Computed values

| Compound | Symmetry | Case | Functional | Density of states within about 0.2 eV of the Fermi level [states/eV per atom] | Mean Fermi velocity [10⁵ m/s] |
|---|---|---|---|---|---|
| LiCaAgAl | F-43m, cubic | pressure: 7.5 GPa | PBEsol | 0.533 | 4.629 |